[r2SCAN meta-GGA] CoFeTaTi (space group F-43m, No. 216), neutral point defect Ta_Fe, 32-atom supercell: mean outward shift of the defect site's first shell of neighbours = 0.051 Å, largest shift of a host atom = 0.061 Å
[r2SCAN meta-GGA] CeNi4B (space group P6/mmm), neutral B vacancy, 36-atom cell: mean outward shift of the defect site's first shell of neighbours = 0.010 Å, largest shift of a host atom = 0.069 Å
[r2SCAN meta-GGA] Mg3GeSi4N8 (space group C2), neutral Mg-on-Si antisite (site 2 of 3), 32-atom cell: mean outward shift of the defect site's first shell of neighbours = 0.257 Å, largest shift of a host atom = 0.532 Å
[HSE06 hybrid DFT] CuInO8W2 (space group P2, No. 3), neutral point defect V_W (site 2 of 2), 24-atom supercell: mean outward shift of the defect site's first shell of neighbours = 0.235 Å, largest shift of a host atom = 0.501 Å
[r2SCAN meta-GGA] CsCl-type CaPd, neutral point defect V_Ca, 32-atom supercell: mean outward shift of the defect site's first shell of neighbours = 0.123 Å, largest shift of a host atom = 0.214 Å
[DFT (PBEsol)] CoRhRu (space group P3m1, No. 156), neutral point defect Rh_Ru, 27-atom supercell: mean outward shift of the defect site's first shell of neighbours = 0.014 Å, largest shift of a host atom = 0.029 Å
[r2SCAN meta-GGA] AuC2Nb4Si (space group P-6m2, No. 187), neutral point defect V_C, 32-atom supercell: mean outward shift of the defect site's first shell of neighbours = 0.001 Å, largest shift of a host atom = 0.049 Å
[r2SCAN meta-GGA] Pb6Se7Sn (space group C2/m, No. 12), neutral point defect Pb_Se (site 1 of 4), 42-atom supercell: mean outward shift of the defect site's first shell of neighbours = 0.054 Å, largest shift of a host atom = 0.073 Å
[r2SCAN meta-GGA] SrRh6Ge3Si (space group P-6m2), neutral Ge vacancy, 33-atom cell: mean outward shift of the defect site's first shell of neighbours = 0.036 Å, largest shift of a host atom = 0.143 Å
[HSE06 hybrid DFT] double perovskite La2LiMoO6, neutral point defect V_La, 40-atom supercell: mean outward shift of the defect site's first shell of neighbours = 0.154 Å, largest shift of a host atom = 0.288 Å
[r2SCAN meta-GGA] PtSiTi (space group Pnma, No. 62), neutral point defect Si_Pt, 24-atom supercell: mean outward shift of the defect site's first shell of neighbours = -0.033 Å, largest shift of a host atom = 0.170 Å
[r²SCAN+D3(BJ)] Pt5Se8Te2 (space group P3m1, No. 156), neutral point defect V_Se (site 8 of 8), 45-atom supercell: mean outward shift of the defect site's first shell of neighbours = 0.035 Å, largest shift of a host atom = 0.204 Å
[r2SCAN meta-GGA] AgLa5S8 (space group I-4, No. 82), neutral point defect Ag_La (site 2 of 2), 28-atom supercell: mean outward shift of the defect site's first shell of neighbours = 0.101 Å, largest shift of a host atom = 1.693 Å
[r2SCAN meta-GGA] NbSc2Zn (space group P4/mmm, No. 123), neutral point defect Nb_Sc, 32-atom supercell: mean outward shift of the defect site's first shell of neighbours = -0.053 Å, largest shift of a host atom = 0.230 Å
[r2SCAN meta-GGA] Pd3Te4 (space group C2/m, No. 12), neutral point defect V_Pd (8-fold site), 28-atom supercell: mean outward shift of the defect site's first shell of neighbours = -0.059 Å, largest shift of a host atom = 0.138 Å
[r2SCAN meta-GGA] C2N2NbTa3 (space group P3m1, No. 156), neutral point defect V_N (next to 1 Nb and 3 Ta), 32-atom supercell: mean outward shift of the defect site's first shell of neighbours = -0.061 Å, largest shift of a host atom = 0.310 Å
[r2SCAN meta-GGA] CdZn3Te4 (space group R3m), neutral Cd-on-Te antisite (site 4 of 4), 32-atom cell: mean outward shift of the defect site's first shell of neighbours = 0.036 Å, largest shift of a host atom = 0.154 Å
[r2SCAN meta-GGA] Al8InSr5 (space group R-3m, No. 166), neutral point defect V_Al (3-fold site), 28-atom supercell: mean outward shift of the defect site's first shell of neighbours = -0.059 Å, largest shift of a host atom = 0.159 Å
[DFT (PBEsol)] Au4Ba3Pd4 (space group I-42m, No. 121), neutral point defect Au_Pd, 33-atom supercell: mean outward shift of the defect site's first shell of neighbours = 0.034 Å, largest shift of a host atom = 0.086 Å
[r2SCAN meta-GGA] La4Sb2Sn (space group I-42d, No. 122), neutral point defect Sn_Sb, 28-atom supercell: mean outward shift of the defect site's first shell of neighbours = -0.002 Å, largest shift of a host atom = 0.021 Å
[r2SCAN meta-GGA] Rh5RuY6 (space group Cmmm, No. 65), neutral point defect Y_Rh (site 1 of 3), 36-atom supercell: mean outward shift of the defect site's first shell of neighbours = 0.157 Å, largest shift of a host atom = 0.161 Å
[r²SCAN+D3(BJ)] Cl2GeY2 (space group R-3m, No. 166), neutral point defect Cl_Ge, 35-atom supercell: mean outward shift of the defect site's first shell of neighbours = 0.142 Å, largest shift of a host atom = 0.163 Å
[DFT (PBEsol)] Sc3FeC3 (space group Cmcm), neutral Sc vacancy (site 1 of 2), 28-atom cell: mean outward shift of the defect site's first shell of neighbours = 0.079 Å, largest shift of a host atom = 0.139 Å
[DFT (PBEsol)] Cl6KNiRh (space group P312, No. 149), neutral point defect Ni_Cl, 27-atom supercell: mean outward shift of the defect site's first shell of neighbours = 0.078 Å, largest shift of a host atom = 0.357 Å
[r2SCAN meta-GGA] Al3AuLa2Zn4 (space group P-4m2, No. 115), neutral point defect Au_Zn (site 1 of 3), 30-atom supercell: mean outward shift of the defect site's first shell of neighbours = -0.004 Å, largest shift of a host atom = 0.073 Å
[r2SCAN meta-GGA] CaIn9La2 (space group P4/mmm, No. 123), neutral point defect V_In (site 3 of 4), 24-atom supercell: mean outward shift of the defect site's first shell of neighbours = -0.035 Å, largest shift of a host atom = 0.214 Å
[r2SCAN meta-GGA] Ga2LaZr2 (space group I4/mmm, No. 139), neutral point defect Ga_Zr, 25-atom supercell: mean outward shift of the defect site's first shell of neighbours = -0.037 Å, largest shift of a host atom = 0.091 Å
[r2SCAN meta-GGA] CSi13 (space group Imm2, No. 44), neutral point defect V_Si (site 4 of 7), 28-atom supercell: mean outward shift of the defect site's first shell of neighbours = -0.218 Å, largest shift of a host atom = 0.740 Å
[r2SCAN meta-GGA] AgCuIrMg3Y3 (space group P3, No. 143), neutral point defect Ag_Mg, 27-atom supercell: mean outward shift of the defect site's first shell of neighbours = -0.019 Å, largest shift of a host atom = 0.131 Å
[r2SCAN meta-GGA] Y2AgAl8 (space group P4/mmm), neutral Y vacancy, 33-atom cell: mean outward shift of the defect site's first shell of neighbours = -0.141 Å, largest shift of a host atom = 0.196 Å
[r2SCAN meta-GGA] Hg3SeTe4Zn2 (space group Imm2, No. 44), neutral point defect V_Zn (next to 4 Te), 30-atom supercell: mean outward shift of the defect site's first shell of neighbours = -0.164 Å, largest shift of a host atom = 0.198 Å
[r2SCAN meta-GGA] C3OSc8 (space group R-3m, No. 166), neutral point defect V_O, 48-atom supercell: mean outward shift of the defect site's first shell of neighbours = 0.081 Å, largest shift of a host atom = 0.081 Å